Simulation summary

r²SCAN predicts that an O vacancy near the interface of GeO2 on Ge(001) (0.1 Å into the amorphous GeO2 from interface 2, at a site bonded to 2 Ge) (remark: one site in one model; one charge is only metastable; the same calculation in HSE06 missed its lab check) has a transition level above valence band of Ge (0/-1) of 1.53 eV, a transition level above valence band of Ge (0/-2) of 0.96 eV and a transition level above valence band of Ge (-1/-2) of 0.39 eV.